DFT results

crystal & space group & functional & remark & result \\
\hline
HfNbSe$_2$Te$_2$ & P$\bar{3}$m1, No. 164 & HSE06+D3(BJ) & without LO-TO splitting & ω$_{max}$(Γ) 304 cm⁻¹ \\
Au$_2$ZnSnS$_4$ & I$\bar{4}$2m, No. 121 & r2SCAN & - & volumetric mass density 6.488 g/cm^3; mean nearest-neighbour distance 2.405 Å; length of lattice vector a 5.536 Å; mean bond length between the Au site and its 4 nearest neighbours 2.501 Å \\
NaInS2 & P3m1 & PBEsol & - & volumetric mass density 3.652 g/cm^3; mean nearest-neighbour distance 2.640 Å; length of lattice vector a 3.839 Å; c-axis lattice parameter 7.193 Å; mean bond length between the Na site and its 4 nearest neighbours 2.738 Å \\
La$_6$InSn$_3$ & Pmm2, No. 25 & vdW-DF-cx & doubtful & N(E) within ~0.2 eV of E$_F$ 1.141 states/eV per atom \\
V$_3$Cr & P4/mmm, No. 123 & HISS & - & average volume per atom 12 Å^3/atom \\
SrMgAl$_4$ & Cmmm, No. 65 & PBEsol & - & N(E) within ~0.4 eV of E$_F$ 0.472 states/eV per atom \\
BiGaTe$_3$ & Cmc2$_1$, No. 36 & HSE06+D3(BJ) & without LO-TO splitting & ω$_{max}$(Γ) 239 cm⁻¹ \\
ZrMoN & P4/nmm & r2SCAN & - & E$_f$ -1.3 eV/atom \\